Calculated properties

DFT-r2SCAN predicts that Zn5STe4 (space group Imm2) has a mean atomic volume of 27 Å3/atom.